* CrGaAl2 (I4/mmm): BEEF-vdW mean atomic volume 14.5 Å3/atom